[hybrid DFT (HSE06)] Si-I, substitutional Mg, charge 0, spin 1, about C3v symmetry, nucleus: Si with 4 Si at 2.34 to 2.36 Å, 3.69 Å from the atom with the most spin, mean of 3 alike: integrated spin magnetization in the atom's Voronoi volume = 0.026 electrons, s-orbital spin population in the atom's PAW sphere = 0.002 electrons, N_p↑ − N_p↓ in the atom's PAW sphere = 0.011 electrons, atomic d spin population ρ_d (PAW sphere) = 0.001 electrons